r²SCAN+U+rVV10 predicts that a Cu2Se3O10(011) slab (P1) has a surface energy of 0.40 J/m2. r2SCAN gives a Mo2MgSi2(210) slab (P4/mbm) a surface energy of 2.13 J/m2. r2SCAN predicts that the (100) surface of CaPaSb2 (I41/amd) has a surface energy of 0.56 J/m2. r2SCAN gives the (110) surface of CdGaAlSnAs4 (I-4) (remark: may be polar) a surface energy of 0.69 J/m2. r²SCAN+rVV10 predicts that an AlCo2Ta2Sb(103) slab (I-42d) (nonmagnetic calculation) has a surface energy of 2.83 J/m2. r2SCAN predicts that a LaCsTe2(0001) slab (R-3m) has a surface energy of 0.33 J/m2. r2SCAN predicts that a Sc5Tl3O12(1-31) slab (P1) has a surface energy of 0.93 J/m2. r2SCAN gives an Al4CoFe3(001) slab (P4/mmm) a surface energy of 2.66 J/m2. r2SCAN gives a TaPbSbO6(0001) slab (P312) (remark: may be polar) a surface energy of 1.29 J/m2. r2SCAN predicts that a Ga4ZnBe3As4Te4(021) slab (P2221) has a surface energy of 0.56 J/m2. r2SCAN gives an Al2SbO5F(011) slab (Pnma) a surface energy of 1.60 J/m2. r²SCAN+rVV10 predicts that an AgAsSe(010) slab (Pnma) has a surface energy of 0.46 J/m2. r²SCAN+rVV10 predicts that a PdRb2Cs2Te2Cl2(131) slab (Cmmm) has a surface energy of 0.38 J/m2. r2SCAN gives an orthorhombic AlAgO2(100) slab a surface energy of 1.28 J/m2. r2SCAN predicts that the (110) surface of Gd3AlO (Pm-3m) has a surface energy of 1.19 J/m2. r2SCAN gives the (110) surface of K2NiF4-type Ca2GeO4 (I4/mmm) (remark: may be polar) a surface energy of 2.40 J/m2. r2SCAN gives the (001) surface of AuHf30SbC15Br29 (Cm) a surface energy of 0.03 J/m2. r2SCAN gives the (010) surface of La2Ti3O9 (P2/m) (remark: may be polar) a surface energy of 1.16 J/m2. r2SCAN gives a Ga4Ni(105) slab (I4/mmm) (nonmagnetic calculation) a surface energy of 0.93 J/m2. r2SCAN predicts that the (113) surface of Na7Li (P4/mmm) has a surface energy of 0.26 J/m2. r²SCAN+rVV10 gives a VO5As(101) slab (Pnma) a surface energy of 0.66 J/m2. r2SCAN predicts that a Ti9N7(1-20) slab (P-1) has a surface energy of 1.63 J/m2. r2SCAN gives a SnHfSr3BaO7S(001) slab (C2/m) a surface energy of 0.55 J/m2. PBEsol gives an YLa4ON4(101) slab (C2/m) a surface energy of 0.79 J/m2.